Calculations on the gas-phase silylation Al(CH3CH(CH3)O)(CH3)2 + Si2H6 → Al(SiH3)(CH3)2 + SiH3OCH(CH3)2 with PW6B95-D3(BJ)//ωB97X-D3(BJ) (remark: not checked against measurements; the saddle lies below the separated products) yield an enthalpy of the singlet transition state relative to the separated reactants at 298 K of 29.5 kJ mol⁻¹.
With r²SCAN-D4//PBE0-D3(BJ), we obtain for the gas-phase reaction Ga(NMe2)3 + NH3 → Ga(NH2)(NMe2)2 + HNMe2 (remark: not checked against measurements; the saddle lies below the separated products; the barrier from the reactants' complex may be much higher) a HTS − ΣH(separated reactants) at 298 K, one step of -12.2 kJ mol⁻¹.
Calculations on the gas-phase reaction Sn(acac)2 + H2O → Sn(OH)(acac) + Hacac (acac: acetylacetonato) with PBE0-D3(BJ) (remark: not checked against measurements; the barrier from the reactants' complex may be much higher) yield a HTS − ΣH(separated reactants) at 298 K, one step of 57.9 kJ mol⁻¹ and an entropy of the transition state relative to the separated reactants at 298 K and 1 bar, single step of -143 J/(mol K).
Calculations on the gas-phase reaction PEt3 + NH3 → PEt2(NH2) + C2H6 with CCSD(T)//PBE0-D3(BJ) (remark: not checked against measurements; the barrier from the reactants' complex may be much higher) yield a HTS − ΣH(separated reactants) at 298 K, one step of 291.3 kJ mol⁻¹.